{"formula": "YPtGe", "sg": "P63mc", "xc": "GGA-PBEsol", "formation enthalpy [eV atom⁻¹]": -1.1}
{"formula": "BaSrCdBr6", "sg": "Imm2", "xc": "BLYP", "remark": "doubtful: it relaxed to a cell whose proportions differ from the given one's by over 8%", "formation enthalpy [eV atom⁻¹]": -1.7}
{"formula": "GaAlB2P4", "sg": "Pm", "xc": "SCAN", "remark": "doubtful: it includes the strain energy of another functional's geometry", "formation enthalpy [eV atom⁻¹]": -0.2}
{"formula": "Ca2ZnO3", "sg": "P21/m", "xc": "optB86b-vdW", "remark": "doubtful: it includes the strain energy of another functional's geometry", "formation enthalpy [eV atom⁻¹]": -2.6}
{"formula": "K4CdP2", "sg": "R-3m", "xc": "r²SCAN", "formation enthalpy [eV atom⁻¹]": -0.5}
{"formula": "YAlO2S", "sg": "P4mm", "xc": "GGA-PBEsol", "formation enthalpy [eV atom⁻¹]": -2.9}
{"formula": "CaYAg2Ga4", "sg": "Amm2", "xc": "r²SCAN", "formation enthalpy [eV atom⁻¹]": -0.5}
{"formula": "SrYZn2Si2", "sg": "P-3m1", "xc": "r²SCAN", "formation enthalpy [eV atom⁻¹]": -0.6}